Calculated properties

r2SCAN+rVV10 with HSE06 band edges gives the Sc₂Si₂O₇ (111)/Pd (001) interface an electron barrier of 2.74 eV. r2SCAN+rVV10 with HSE06 band edges gives Ti₅Si₃ (101̄0) [P6₃/mcm] on top of BaZrO₃ (110) [Pm3̄m] (remark: this method failed a lab check: a barrier's change between two metals on one substrate) an electron barrier of 0.202 eV and a hole barrier of 4.48 eV.